At the r²SCAN+rVV10 level, PtNb2Se7 (#12) shows a calculated band gap with spin-orbit coupling of 0.00 eV.
According to r²SCAN+rVV10, a random mixed crystal of Ba0.75Sr2.25GeO (#62) has a mean nearest neighbour distances (Ba–O) of 2.68 Å and a mean nearest neighbour distances (Sr–O) of 2.56 Å.
According to r²SCAN+rVV10, the (110) surface plane of La4As3 (#220) (terminated by a half-occupied layer of As over LaAs) has a work function of 3.14 eV.
At the DFT-r2SCAN level, the (0001) surface plane of Sn6Mn6Dy (#191) (terminated by 2 Sn over Sn and, on the other side, terminated by Sn over 3 Mn) shows a mean surface energy of 0.84 J/m² and a mean tensile surface stress averaged over directions of 1.5 N/m.
According to DFT-HSE06, the (101) surface plane of ReNaO4 (#88) (terminated by O over O, Re and O, from the bulk band edges) has an electron affinity of 5.00 eV.
According to r²SCAN+rVV10, the (0001) surface of Mo2Se3S (P-6m2) (ending in S over Mo, from the bulk band edges) has an electron affinity of 4.91 eV.
At the DFT-r2SCAN level, the (101) surface of SrCuTeF (P4/nmm) (ending in Sr over CuF) shows a filled surface states above valence top of 0.19 eV, an empty surface states below conduction bottom of 0.45 eV and a tensile surface stress averaged over directions of 0.0 N/m.
According to DFT-r2SCAN, a random alloy of CoRhMnGe (Fm-3m) has a mean sizes of spin moments in atomic spheres (Rh) of 0.31 μB, a mean sizes of spin moments in atomic spheres (Co) of 1.33 μB and a mean sizes of spin moments in atomic spheres (Mn) of 3.52 μB.
At the DFT-HSE06 level, the As–As complex (As_Ge–As_Ge) in tetragonal GeO2 shows a metastable transition level above valence band (+2/+1) of 3.37 eV, a metastable transition level below conduction band (+2/+1) of 0.37 eV, a metastable transition level above valence band (+1/0) of 2.87 eV and a metastable transition level below conduction band (+1/0) of 0.87 eV.
At the DFT-r2SCAN level, the (101) surface plane of InPd2Ca5 (#140) (terminated by Ca over Ca and Pd and, on the other side, terminated by Ca over Pd) shows a mean surface energy of 0.76 J/m² and a mean tensile surface stress averaged over directions of 0.5 N/m.
At the DFT-HSE06 level, the Mg–C complex (Mg_Si–C_O) in alpha-quartz SiO2 (#154) (remark: C_O–Mg_Si(-4) may not be converged; shallow levels aren't counted) shows a lowest stable charge of -4 e.
According to DFT-HSE06, the (130) surface plane of V2CaO4 (#20) (terminated by CaO over 2 O, from the bulk band edges) has an electron affinity of 1.19 eV.